Within DD-RSH-CAM, substitutional Ba on the Ga site (Ba_Ga) in gallium arsenide is found to have a transition level ε(+1/0) measured from the VBM of 0.45 eV, a transition level ε(+1/0) measured down from the CBM of 1.07 eV, a transition level ε(0/−1) measured from the VBM of 0.75 eV and a transition level ε(0/−1) measured down from the CBM of 0.78 eV.

Within DFT-HSE06, a H interstitial (H_i) in MgAs2 (I4122) is found to have a transition level ε(+1/−1) measured from the VBM of 1.20 eV and a transition level ε(+1/−1) measured down from the CBM of 0.29 eV.

Within DFT-HSE06, substitutional Mg on the Y site (Mg_Y) in yttrium scandate (Pnma) is found to have a transition level ε(+1/−1) measured from the VBM of 0.80 eV and a transition level ε(+1/−1) measured down from the CBM of 5.53 eV.

Within DD-RSH-CAM, a H interstitial (H_i) in Zn4O(AsO4)2 (P21/c) (remark: further charges may be stable) is found to have a transition level ε(+1/−1) measured from the VBM of 5.61 eV and a transition level ε(+1/−1) measured down from the CBM of 0.11 eV.

Within r²SCAN with HSE06 band edges, substitutional C on the O site (C_O) in Y2MoO3(SeO3)3 (P-1) (2i position, fractional coordinates 0.08, 0.6, 0.38) (remark: further charges may be stable) is found to have a transition level ε(+4/+2) measured from the VBM of 1.77 eV, a transition level ε(+4/+2) measured down from the CBM of 2.41 eV, a transition level ε(+2/+1) measured from the VBM of 2.44 eV, a transition level ε(+2/+1) measured down from the CBM of 1.74 eV, a transition level ε(+1/−2) measured from the VBM of 2.81 eV and a transition level ε(+1/−2) measured down from the CBM of 1.37 eV.

Substitutional K on the Ba site (K_Ba) in BaAuSF (Cmme) was studied in DD-RSH-CAM, where its transition level ε(0/−1) measured from the VBM equals 0.05 eV and its transition level ε(0/−1) measured down from the CBM equals 3.09 eV.

A N vacancy (V_N) in Sr2TaN3 (C2/c) (Wyck. 8f, x/a = 0.17, y/b = 0.34, z/c = 0.37) was studied in DD-RSH-CAM (remark: further charges may be stable), where its transition level ε(+3/+2) measured from the VBM equals 0.05 eV, its transition level ε(+3/+2) measured down from the CBM equals 3.95 eV, its transition level ε(+2/+1) measured from the VBM equals 1.24 eV, its transition level ε(+2/+1) measured down from the CBM equals 2.76 eV, its transition level ε(+1/0) measured from the VBM equals 3.02 eV and its transition level ε(+1/0) measured down from the CBM equals 0.98 eV.

Substitutional Be on the B site (Be_B) in heidornite (Na2Ca3B5O8(SO4)2(OH)2Cl) (4e (0, 0.81, 0.25)) was studied in DFT-HSE06 (remark: further charges may be stable), where its transition level ε(0/−1) measured from the VBM equals 1.49 eV and its transition level ε(0/−1) measured down from the CBM equals 6.02 eV.

Al on Ti's site in Ti2O(PO4)2 (P-1) (site 2i at 0.14 0.38 0.31) was studied in r²SCAN with HSE06 band edges (remark: further charges may be stable), where its transition level ε(0/−1) measured from the VBM equals 1.55 eV and its transition level ε(0/−1) measured down from the CBM equals 3.25 eV.

Interstitial O in Li3NbO4 (P2/c) was studied in r²SCAN with HSE06 band edges, where its transition level ε(+1/0) measured from the VBM equals 1.25 eV, its transition level ε(+1/0) measured down from the CBM equals 4.23 eV, its transition level ε(0/−2) measured from the VBM equals 3.62 eV and its transition level ε(0/−2) measured down from the CBM equals 1.86 eV.

Within r²SCAN with HSE06 band edges, substitutional Cu on the Zn site (Cu_Zn) in zinc sulphide (P3m1) (1b position, fractional coordinates 1/3, 2/3, 0.75) (remark: further charges may be stable) is found to have a transition level ε(0/−1) measured from the VBM of 1.20 eV and a transition level ε(0/−1) measured down from the CBM of 2.19 eV. In the lab, ZnS (phase not stated) shows a defect level above the valence band of 1250 meV, or 1.25 eV (for Cu, acceptor).

Within DFT-HSE06, an Y interstitial (Y_i) in Y3O4Br (Cmcm) is found to have a transition level ε(+3/+2) measured from the VBM of 4.37 eV, a transition level ε(+3/+2) measured down from the CBM of 1.41 eV, a transition level ε(+2/+1) measured from the VBM of 4.63 eV, a transition level ε(+2/+1) measured down from the CBM of 1.15 eV, a transition level ε(+1/0) measured from the VBM of 5.57 eV and a transition level ε(+1/0) measured down from the CBM of 0.20 eV.

Within r²SCAN with HSE06 band edges, an Ag vacancy (V_Ag) in AgAuIn2O4 (P-6m2) is found to have a transition level ε(0/−1) measured from the VBM of 0.12 eV and a transition level ε(0/−1) measured down from the CBM of 0.61 eV.

Within DFT-HSE06, a N interstitial (N_i) in thorium nitride bromide (P4/nmm) (remark: further charges may be stable) is found to have a transition level ε(−1/−3) measured from the VBM of 3.40 eV and a transition level ε(−1/−3) measured down from the CBM of 0.23 eV.

Ga on Si's site next to interstitial Na in alpha-quartz SiO2 (P3221) was studied in DFT-r2SCAN, where its transition level ε(+1/0) measured from the VBM equals -0.08 eV.

Within r²SCAN+rVV10 with HSE06 band edges, substitutional I on the Te site (I_Te) in Ba2CaTe3 (P-3m1) (Wyckoff position 2d (1/3, 2/3, 0.86)) is found to have a transition level ε(+1/0) measured from the VBM of 2.14 eV and a transition level ε(+1/0) measured down from the CBM of 0.04 eV.